compound  space group  theory  mean Bader atomic volume of yttrium [Å³]  mean Bader atomic volume of carbon [Å³]  mean Bader atomic volume of phosphorus [Å³]  mean Bader atomic volume of selenium [Å³]
rhombohedral C1 P3 Se3 Y8  R-3m, No. 166  r2SCAN  18.1  22.5  31.7  32.8